DFT results

| Formula | Space group | System | Theory | Remark | Result |
|---|---|---|---|---|---|
| F-43m GaSb host with germanium incorporated at 1.56% of the gallium lattice positions (2.7×10²⁰ cm⁻³) | - | regular array of uncharged dopant atoms, r2SCAN+rVV10-optimized cell of the undoped host, spin-orbit effects omitted | r2SCAN | the same calculation in HSE06 missed its lab check | absorption-edge blueshift of the pristine host in the rigid-band approximation (RBA) at equivalent electron doping 0.456 eV; electron effective mass from the plasma frequency (undoped host, rigid bands, same n) 0.153 m_e; ħω_p (unscreened, undoped host in the RBA, equal electron density) 1.58 eV |
| BAs | F-43m, no. 216 | [111] tensile test at a constant confining pressure of 4 GPa, other stresses relaxed, stress and strain measured from the hydrostatically compressed state | r2SCAN | - | volume change at 15% tensile strain 13.1 %; volume change at 17.5% tensile strain 15.5 %; volume change at 20% tensile strain 17.8 % |